First-principles data

La4O10 (C2/m) (no spin) was studied in r²SCAN+rVV10, where its atomic volume equals 14.8 Å³ per atom. Cu3Ga (Pm-3m) was studied in r2SCAN, where its atomic volume equals 12.1 Å³ per atom. CuGa2Hf10Sb5 (Cm) was studied in r²SCAN+rVV10, where its atomic volume equals 19.7 Å³ per atom. Within r2SCAN, HfZrO4 (P2/c) is found to have an atomic volume of 12.4 Å³ per atom. Within r²SCAN+rVV10, CdP (Pbca) is found to have an atomic volume of 21.2 Å³ per atom. Within r2SCAN, Ba2O4W (I4/mmm) is found to have an atomic volume of 15.7 Å³ per atom. Within r2SCAN, Ga5GeNi3 (P3m1) is found to have an atomic volume of 14.8 Å³ per atom. Gd3Ni2O9Ta (P21/c) was studied in r²SCAN+U, where its atomic volume equals 11.8 Å³ per atom. Within r2SCAN, Al4Ge (R-3m) is found to have an atomic volume of 16.4 Å³ per atom. Within HSE06+D3, Cu2Te4TiZn (P-42m) is found to have an atomic volume of 25.5 Å³ per atom. Within r²SCAN+rVV10, In7Se2S7 (C2/m) is found to have an atomic volume of 22.8 Å³ per atom. Within r²SCAN+rVV10, TiCuSn (P63mc) is found to have an atomic volume of 17.6 Å³ per atom.